DFT results

amorphous In-Ga mixed oxide with a molar In-to-Ga ratio of 2:1, O atom (bonded to 3 In and 1 Ga; 2.50 Å from the defect) at an O vacancy holding two H (charge +2; as one H on metal and a hydroxyl; the missing O was bonded to 4 In; nearest metals In at 2.1 Å, In at 2.2 Å, In at 2.3 Å, In at 2.6 Å and In at 3.6 Å) by LAK on r2SCAN geometries (remark: such values missed their lab check; a learned potential made the glass) => C_Q (e²qQ/h) of ¹⁷O 2.38 MHz
amorphous In-Ga-Zn oxide (In:Ga:Zn = 1:1:4), O atom (bonded to 1 Ga and 2 Zn; to 1 Ga and 3 Zn without the defect; 3.29 Å from the defect) at interstitial H (charge -1; as H on metal; nearest metals In at 1.8 Å, Ga at 2.4 Å, Zn at 2.6 Å, Zn at 2.7 Å and Ga at 3.3 Å) by HSE06 on r2SCAN geometries (remark: such values missed their lab check; a learned potential made the glass; usually not the lowest form at this charge) => C_Q (e²qQ/h) of ¹⁷O 2.97 MHz
a-InGaZnO4 at a low density of 4.75 g/cm³, O atom (bonded to 2 In and 1 Ga; to 2 In and 1 Zn without the defect; 2.08 Å from the defect) at an O vacancy (charge +2; the missing O was bonded to 2 In and 1 Ga; nearest metals In at 2.2 Å, Ga at 2.3 Å, Zn at 2.8 Å and In at 3.3 Å) by LAK on r2SCAN geometries (remark: such values missed their lab check; a learned potential made the glass; includes a lasting rearrangement of the glass) => C_Q (e²qQ/h) of ¹⁷O 4.78 MHz
amorphous Ga-Zn mixed oxide with a molar Ga-to-Zn ratio of 1:2, O atom (bonded to 1 Ga and 3 Zn; 3.83 Å from the defect) at interstitial H (charge +1; as a hydroxyl; nearest metals Ga at 2.4 Å, Zn at 2.4 Å, Zn at 2.4 Å, Zn at 2.7 Å and Zn at 2.9 Å) by LAK on r2SCAN geometries (remark: such values missed their lab check; a learned potential made the glass; includes a lasting rearrangement of the glass) => C_Q (e²qQ/h) of ¹⁷O -2.82 MHz
a-InGaZnO (In:Ga:Zn = 1:2:1), O atom (bonded to 1 In, 1 Ga and 2 Zn at 1.90 to 2.19 Å), sample 3, generated by quenching, no defect introduced by HSE06 on r2SCAN geometries (remark: such values missed their lab check; a learned potential made the glass) => C_Q (e²qQ/h) of ¹⁷O -2.25 MHz
amorphous In-Zn oxide (In:Zn = 1:1), O atom (bonded to 3 In; 2.42 Å from the defect) at an O vacancy holding two H (charge 0; as two H on metals; the missing O was bonded to 4 In; nearest metals In at 2.1 Å, In at 2.2 Å, In at 2.2 Å, In at 2.3 Å and Zn at 3.5 Å) by r2SCAN (remark: such values missed their lab check; a learned potential made the glass) => C_Q (e²qQ/h) of ¹⁷O 5.60 MHz, quadrupole asymmetry parameter η 0.64
a-InGaZnO (In:Ga:Zn = 5:1:3), O atom (bonded to 3 In and 1 Zn at 1.99 to 2.28 Å) (the higher in coupling of 2 such), sample 3, generated by quenching, no defect introduced by r2SCAN with semicore states (remark: such values missed their lab check; a learned potential made the glass) => C_Q (e²qQ/h) of ¹⁷O 2.42 MHz
a-InGaZnO (In:Ga:Zn = 2:1:1), O atom (bonded to 4 In; 3.43 Å from the defect) at an O vacancy holding one H (charge +1; as H on metal; the missing O was bonded to 3 In and 1 Ga; nearest metals In at 2.0 Å, Ga at 2.0 Å, In at 2.7 Å, In at 3.3 Å and Ga at 3.6 Å) by HSE06 on r2SCAN geometries (remark: such values missed their lab check; a learned potential made the glass) => C_Q (e²qQ/h) of ¹⁷O 3.96 MHz
amorphous In-Ga mixed oxide with a molar In-to-Ga ratio of 3:1, O atom (bonded to 4 In at 2.15 to 2.24 Å), sample 4, generated by quenching, no defect introduced by LAK on r2SCAN geometries (remark: such values missed their lab check; a learned potential made the glass) => C_Q (e²qQ/h) of ¹⁷O 1.87 MHz
a-InGaZnO (In:Ga:Zn = 4:2:3), O atom (bonded to 2 In, 1 Ga and 1 Zn; 2.28 Å from the defect) at an O vacancy holding one H (charge -1; as H on metal; the missing O was bonded to 2 In and 2 Zn; nearest metals Zn at 1.8 Å, Zn at 1.9 Å, In at 2.1 Å, In at 2.5 Å and Zn at 3.6 Å) by LAK on r2SCAN geometries (remark: such values missed their lab check; a learned potential made the glass; it may ionize in a larger cell; metals trap two of the electrons, and in HSE06 such forms are almost never as stable as charge +1) => C_Q (e²qQ/h) of ¹⁷O 1.10 MHz
Ga2O3 (amorphous), O atom (bonded to 3 Ga; 3.93 Å from the defect) at an O vacancy (charge +2; the missing O was bonded to 3 Ga; nearest metals Ga at 2.2 Å, Ga at 2.4 Å, Ga at 2.7 Å, Ga at 3.4 Å and Ga at 3.5 Å) by r2SCAN (remark: such values missed their lab check; a learned potential made the glass) => C_Q (e²qQ/h) of ¹⁷O 5.01 MHz, quadrupole asymmetry parameter η 0.76
a-InGaZnO (In:Ga:Zn = 1:3:2), O atom (bonded to 1 In, 1 Ga and 2 Zn; 3.61 Å from the defect) at an O vacancy holding two H (charge 0; as two H on metals; the missing O was bonded to 1 Ga and 3 Zn; nearest metals Ga at 1.8 Å, Zn at 2.0 Å, Zn at 2.2 Å, Zn at 2.2 Å and Ga at 3.0 Å) by LAK on r2SCAN geometries (remark: such values missed their lab check; a learned potential made the glass) => C_Q (e²qQ/h) of ¹⁷O -1.71 MHz
a-InGaZnO (In:Ga:Zn = 3:1:1), O atom (bonded to 4 In; 2.82 Å from the defect) at an O vacancy (charge 0; the missing O was bonded to 3 In; nearest metals In at 1.9 Å, In at 1.9 Å, In at 2.0 Å, Ga at 3.5 Å and In at 3.8 Å) by r2SCAN (remark: such values missed their lab check; a learned potential made the glass) => C_Q (e²qQ/h) of ¹⁷O -3.18 MHz, quadrupole asymmetry parameter η 0.88
amorphous In-Zn mixed oxide with a molar In-to-Zn ratio of 1:5, O atom (bonded to 1 In and 3 Zn; 3.91 Å from the defect) at interstitial H (charge -1; as a hydroxyl; nearest metals Zn at 2.3 Å, Zn at 2.3 Å, In at 2.5 Å, Zn at 2.6 Å and Zn at 2.6 Å) by LAK on r2SCAN geometries (remark: such values missed their lab check; a learned potential made the glass; it may ionize in a larger cell; metals trap two of the electrons, and in HSE06 such forms are almost never as stable as charge +1; includes a lasting rearrangement of the glass; the sign means little, as η is near 1) => C_Q (e²qQ/h) of ¹⁷O -1.32 MHz
In2O3 (amorphous), O atom (bonded to 4 In at 2.13 to 2.28 Å), sample 2, generated by quenching, no defect introduced by r2SCAN (remark: such values missed their lab check; a learned potential made the glass) => C_Q (e²qQ/h) of ¹⁷O -1.50 MHz, quadrupole asymmetry parameter η 0.69
amorphous In-Zn mixed oxide with a molar In-to-Zn ratio of 2:1, O atom (bonded to 2 In and 1 Zn; to 3 In and 1 Zn without the defect; 2.67 Å from the defect) at an O vacancy holding one H (charge -1; as H on metal; the missing O was bonded to 3 In; nearest metals In at 2.0 Å, In at 2.0 Å, In at 2.2 Å, In at 3.3 Å and In at 3.8 Å) by HSE06 on r2SCAN geometries (remark: such values missed their lab check; a learned potential made the glass; the structure isn't a minimum in HSE06; it may ionize in a larger cell; metals trap two of the electrons, and in HSE06 such forms are almost never as stable as charge +1; includes a lasting rearrangement of the glass) => C_Q (e²qQ/h) of ¹⁷O -3.11 MHz
a-InGaZnO (In:Ga:Zn = 2:2:1), O atom (bonded to 3 In and 1 Zn; 3.77 Å from the defect) at interstitial H (charge -1; as H on metal; nearest metals Ga at 1.8 Å, Zn at 1.9 Å, In at 2.0 Å, Ga at 3.3 Å and Zn at 3.7 Å) by HSE06 on r2SCAN geometries (remark: such values missed their lab check; a learned potential made the glass; usually not the lowest form at this charge) => C_Q (e²qQ/h) of ¹⁷O 2.58 MHz
amorphous In-Zn oxide (In:Zn = 1:2), O atom (bonded to 1 In and 2 Zn; 3.52 Å from the defect) at an O vacancy (charge 0; the missing O was bonded to 2 In and 2 Zn; nearest metals In at 2.0 Å, Zn at 2.0 Å, Zn at 2.1 Å, In at 2.4 Å and Zn at 3.4 Å) by r2SCAN (remark: such values missed their lab check; a learned potential made the glass; it may ionize in a larger cell) => C_Q (e²qQ/h) of ¹⁷O 4.81 MHz, quadrupole asymmetry parameter η 0.42
a-InGaZnO (In:Ga:Zn = 10:1:1), O atom (bonded to 4 In at 2.15 to 2.32 Å), sample 4, generated by quenching, no defect introduced by r2SCAN (remark: such values missed their lab check; a learned potential made the glass) => C_Q (e²qQ/h) of ¹⁷O 4.63 MHz, quadrupole asymmetry parameter η 0.13
a-InGaZnO (In:Ga:Zn = 2:1:2), O atom (bonded to 2 In and 1 Zn; 2.67 Å from the defect) at an O vacancy (charge +2; the missing O was bonded to 1 In, 1 Ga and 1 Zn; nearest metals Zn at 2.3 Å, Ga at 2.7 Å, In at 3.0 Å, In at 3.1 Å and Ga at 3.4 Å) by HSE06 on r2SCAN geometries (remark: such values missed their lab check; a learned potential made the glass) => C_Q (e²qQ/h) of ¹⁷O 5.73 MHz
amorphous In-Ga mixed oxide with a molar In-to-Ga ratio of 1:1, O atom (bonded to 3 In and 1 Ga; 3.53 Å from the defect) at interstitial H (charge -1; as a hydroxyl; nearest metals Ga at 2.4 Å, In at 2.6 Å, Ga at 2.9 Å, Ga at 3.0 Å and Ga at 3.1 Å) by r2SCAN (remark: such values missed their lab check; a learned potential made the glass; metals trap two of the electrons, and in HSE06 such forms are almost never as stable as charge +1; includes a lasting rearrangement of the glass) => C_Q (e²qQ/h) of ¹⁷O 2.80 MHz, quadrupole asymmetry parameter η 0.45
amorphous In-Zn mixed oxide with a molar In-to-Zn ratio of 1:3, O atom (bonded to 1 In and 3 Zn; 3.84 Å from the defect) at interstitial H (charge -1; as a hydroxyl; nearest metals Zn at 2.2 Å, Zn at 2.4 Å, Zn at 2.4 Å, Zn at 2.4 Å and Zn at 2.4 Å) by r2SCAN (remark: such values missed their lab check; a learned potential made the glass; it may ionize in a larger cell; metals trap two of the electrons, and in HSE06 such forms are almost never as stable as charge +1) => C_Q (e²qQ/h) of ¹⁷O -2.02 MHz, quadrupole asymmetry parameter η 0.23
amorphous Ga-Zn mixed oxide with a molar Ga-to-Zn ratio of 1:1, O atom (bonded to 2 Ga and 2 Zn; 2.83 Å from the defect) at an O vacancy (charge 0; the missing O was bonded to 1 Ga and 3 Zn; nearest metals Ga at 1.6 Å, Zn at 1.8 Å, Zn at 2.5 Å, Zn at 2.7 Å and Ga at 3.6 Å) by LAK on r2SCAN geometries (remark: such values missed their lab check; a learned potential made the glass) => C_Q (e²qQ/h) of ¹⁷O 3.37 MHz